Simulation summary

According to the Boltzmann equation for a metal (r²SCAN, scaled by Ziman's formula, with PBEsol's spin-orbit correction), Ta2W5 (R-3m) has a phonon-limited resistivity at 77 K by Ziman's formula in r2SCAN, with any correction for spin-orbit coupling of 0.69 μΩ cm.
According to the Boltzmann equation for a metal (r²SCAN, scaled by Ziman's formula, with PBEsol's spin-orbit correction), bcc elemental tantalum has a phonon-limited resistivity at 77 K by Ziman's formula in r2SCAN, with any correction for spin-orbit coupling of 2.85 μΩ cm.
According to the Boltzmann equation for a metal (r²SCAN, scaled by Ziman's formula, with PBEsol's spin-orbit correction), ThCoC2 (Amm2) has a phonon-limited resistivity at 77 K by Ziman's formula in r2SCAN, with any correction for spin-orbit coupling of 8.76 μΩ cm.
According to the Boltzmann equation for a metal (r²SCAN, scaled by Ziman's formula, with PBEsol's spin-orbit correction), B2 IrAl has a phonon-limited resistivity at 77 K by Ziman's formula in r2SCAN, with any correction for spin-orbit coupling of 0.68 μΩ cm.
At the the Boltzmann equation for a metal (r²SCAN, scaled by Ziman's formula, with PBEsol's spin-orbit correction) level, Th2Pd (I4/mcm) shows a phonon-limited resistivity at 77 K by Ziman's formula in r2SCAN, with any correction for spin-orbit coupling of 14.51 μΩ cm.
According to the Boltzmann equation for a metal (r²SCAN, scaled by Ziman's formula, with PBEsol's spin-orbit correction), ordered Hf0.125Zr0.875 (Immm) has a phonon-limited resistivity at 77 K by Ziman's formula in r2SCAN, with any correction for spin-orbit coupling of 27.24 μΩ cm.
At the the Boltzmann equation for a metal (r²SCAN, scaled by Ziman's formula, with PBEsol's spin-orbit correction) level, Y5TeS5 (C2/m) shows a phonon-limited resistivity at 77 K by Ziman's formula in r2SCAN, with any correction for spin-orbit coupling of 6.41 μΩ cm.
According to the Boltzmann equation for a metal (r²SCAN, scaled by Ziman's formula, with PBEsol's spin-orbit correction), Mg2PtSi (P63/mmc) has a phonon-limited resistivity at 77 K by Ziman's formula in r2SCAN, with any correction for spin-orbit coupling of 1.98 μΩ cm.
According to the Boltzmann equation for a metal (r²SCAN, scaled by Ziman's formula, with PBEsol's spin-orbit correction), La3HfPd12 (P4/mmm) has a phonon-limited resistivity at 77 K by Ziman's formula in r2SCAN, with any correction for spin-orbit coupling of 2.11 μΩ cm.
According to the Boltzmann equation for a metal (r²SCAN, scaled by Ziman's formula, with PBEsol's spin-orbit correction), ScPt2Si (Cmcm) has a phonon-limited resistivity at 77 K by Ziman's formula in r2SCAN, with any correction for spin-orbit coupling of 6.31 μΩ cm.
At the the Boltzmann equation for a metal (r²SCAN, scaled by Ziman's formula, with PBEsol's spin-orbit correction) level, Sc2SbS (Pnma) shows a phonon-limited resistivity at 77 K by Ziman's formula in r2SCAN, with any correction for spin-orbit coupling of 5.11 μΩ cm.
At the the Boltzmann equation for a metal (r²SCAN, scaled by Ziman's formula, with PBEsol's spin-orbit correction) level, Ta5As4 (I4/m) shows a phonon-limited resistivity at 77 K by Ziman's formula in r2SCAN, with any correction for spin-orbit coupling of 10.05 μΩ cm.
According to the Boltzmann equation for a metal (r²SCAN, scaled by Ziman's formula, with PBEsol's spin-orbit correction), Zr5SiSb3 (P63/mcm) has a phonon-limited resistivity at 77 K by Ziman's formula in r2SCAN, with any correction for spin-orbit coupling of 9.11 μΩ cm.
At the the Boltzmann equation for a metal (r²SCAN, scaled by Ziman's formula, with PBEsol's spin-orbit correction) level, Zr2GeTe (P63/mmc) (spin-orbit: if heavy) shows a phonon-limited resistivity at 77 K by Ziman's formula in r2SCAN, with any correction for spin-orbit coupling of 4.97 μΩ cm.
At the the Boltzmann equation for a metal (r²SCAN, scaled by Ziman's formula, with PBEsol's spin-orbit correction) level, Zr2SiAsPo2 (P-4m2) shows a phonon-limited resistivity at 77 K by Ziman's formula in r2SCAN, with any correction for spin-orbit coupling of 3.17 μΩ cm.
At the the Boltzmann equation for a metal (r²SCAN, scaled by Ziman's formula, with PBEsol's spin-orbit correction) level, NiSb2 (Pnnm) shows a phonon-limited resistivity at 77 K by Ziman's formula in r2SCAN, with any correction for spin-orbit coupling of 2.63 μΩ cm.
At the the Boltzmann equation for a metal (r²SCAN, scaled by Ziman's formula, with PBEsol's spin-orbit correction) level, ZrTaN (P4/nmm) shows a phonon-limited resistivity at 77 K by Ziman's formula in r2SCAN, with any correction for spin-orbit coupling of 2.55 μΩ cm.
According to the Boltzmann equation for a metal (r²SCAN, scaled by Ziman's formula, with PBEsol's spin-orbit correction), epsilon-tungsten hemicarbide has a phonon-limited resistivity at 77 K by Ziman's formula in r2SCAN, with any correction for spin-orbit coupling of 10.44 μΩ cm.
According to the Boltzmann equation for a metal (r²SCAN, scaled by Ziman's formula, with PBEsol's spin-orbit correction), W (Im-3m) (spin-orbit: if heavy) has a phonon-limited resistivity at 77 K by Ziman's formula in r2SCAN, with any correction for spin-orbit coupling of 0.68 μΩ cm.
At the the Boltzmann equation for a metal (r²SCAN, scaled by Ziman's formula, with PBEsol's spin-orbit correction) level, Ta4Ni2N (Fd-3m) shows a phonon-limited resistivity at 77 K by Ziman's formula in r2SCAN, with any correction for spin-orbit coupling of 19.69 μΩ cm.
At the the Boltzmann equation for a metal (r²SCAN, scaled by Ziman's formula, with PBEsol's spin-orbit correction) level, Ta6W5Ir (Immm) shows a phonon-limited resistivity at 77 K by Ziman's formula in r2SCAN, with any correction for spin-orbit coupling of 1.42 μΩ cm.
At the the Boltzmann equation for a metal (r²SCAN, scaled by Ziman's formula, with PBEsol's spin-orbit correction) level, CaHg2 (P6/mmm) shows a phonon-limited resistivity at 77 K by Ziman's formula in r2SCAN, with any correction for spin-orbit coupling of 6.22 μΩ cm.
According to the Boltzmann equation for a metal (r²SCAN, scaled by Ziman's formula, with PBEsol's spin-orbit correction), Ac4N3 (R-3m) has a phonon-limited resistivity at 77 K by Ziman's formula in r2SCAN, with any correction for spin-orbit coupling of 9.93 μΩ cm.
At the the Boltzmann equation for a metal (r²SCAN, scaled by Ziman's formula, with PBEsol's spin-orbit correction) level, Th3Ru2Al4 (P-6) shows a phonon-limited resistivity at 77 K by Ziman's formula in r2SCAN, with any correction for spin-orbit coupling of 20.11 μΩ cm.